Be1 Ca1 Mg1 N2 [P4/nmm] | HSE06 hybrid DFT | calculated least direct gap: 2.05 eV
HoScO3 [Cmcm] | optB86b-vdW | density: 7.29 g/cm³ | energy above competing phases: 33 meV/atom
SrCoPH [P4/nmm] | r2SCAN meta-GGA | volume: 16 Å³/atom
Fe1 Na1 O8 S2 [C2/m] | r²SCAN+U | largest atomic moment: 4.03 μB | magnetisation: 0.00 T | lead of parallel spins over the best other order: -5 meV per magnetic atom
Ba1 Fe2 O8 Si2 [P-3] | r²SCAN+U | density: 3.54 g/cm³ | energy above competing phases: 29 meV/atom
Hf1 O6 Te1 Zn1 [P321] | r²SCANh | formation energy: -2.2 eV/atom
Ba2 K2 O12 W3 [P1] | DFT (PBEsol) | formation energy: -2.5 eV/atom
H3 I1 S1 [R3m] | r²SCAN+D4 | density: 3.01 g/cm³
F2 Mn1 Ni1 O1 [P-1] | r²SCAN+U | density: 4.76 g/cm³ | energy above competing phases: 131 meV/atom
TbAu3Cd3 [Fmm2] | r2SCAN meta-GGA | volume: 20 Å³/atom
As6 La7 Pt4 [R-3m] | r2SCAN meta-GGA (remark: the magnetic order is undecided) | largest atomic moment: 0.13 μB | magnetisation: 0.01 T | size of the spin polarisation at Fermi level: 10 % | lead of parallel spins over the best other order: 2 meV per magnetic atom
SmMnC2 [Amm2] | r2SCAN meta-GGA (remark: 4f moments left out) | largest atomic moment: 2.58 μB | magnetisation: 0.54 T | size of the spin polarisation at Fermi level: 10 % | lead of parallel spins over the best other order: 27 meV per magnetic atom
Li1 N1 Si1 [Cmcm] | HSE06 hybrid DFT | calculated band gap: 0.0 eV
Bi1 Fe1 O3 [Cc] | r²SCAN+U | magnetic moment: 0.0 μB/atom [experiment: Bi1 Fe1 O3 (perovskite): saturation moment per atom 0.01 μB (in a saturating field, 5 K, weak ferromagnetism of canted antiferromagnet, epitaxial film, SQUID magnetometry)]
Cu1 Mn5 Sb3 [P63/mcm] | a learned potential, on a structure that the potential relaxed and DFT didn't | volume by a learned potential, on a structure that it relaxed and DFT didn't: 16.93 Å³ per atom | formation energy by a learned potential, on a structure that it relaxed and DFT didn't: 0.035 eV per atom | energy above rivals by a learned potential, on a structure that it relaxed and DFT didn't: 141 meV per atom
ordered Sn0.5Ge0.5Se [Pmc21] | r²SCAN+rVV10 | formation energy: -0.3 eV/atom